At the r2SCAN on r2SCAN+rVV10 geometries level, a free-standing (101) film of 6 cation layers cut from tetragonal (P42/nmc) Hf0.5Zr0.5O2 (indexed on a 3.6 × 3.6 × 5.2 Å cell, Hf and Zr in alternate planes, bare, doped with 1 Si for Hf per 45 Å² cell, dopants in the outermost cation layer) (remark: the same calculation in r2SCAN+rVV10 missed its lab check; the doped film is only metastable) shows a segregation energy from the film's middle (negative if favorable) of -0.095 eV per Si. According to PBEsol on r2SCAN+rVV10 geometries, a free-standing HfO$_2$ slab (parent phase: tetragonal P42/nmc, orientation: (101), cation layers: 6) (indexed on a 3.6 × 3.6 × 5.2 Å cell, bare, doped with 1 Si for Hf per 45 Å² cell, dopants in the second cation layer) (remark: the same calculation in r2SCAN+rVV10 missed its lab check) has a segregation energy from the film's middle (negative if favorable) of -0.120 eV per Si.